rev-vdW-DF2 run on Zn2HgSe3 [P1] (remark: doubtful: the cell and its end members may not have kept one structure) finished: excess enthalpy over a mechanical mixture of P3221 HgSe and P3221 ZnSe = 25.59 meV/atom
r²SCAN+D3(BJ) run on triclinic ZnHg2Se3 (zinc mercury selenide) [P1] (remark: doubtful: the cell and its end members may not have kept one structure) finished: excess enthalpy over a mechanical mixture of P3221 HgSe and P3221 ZnSe = 23.70 meV/atom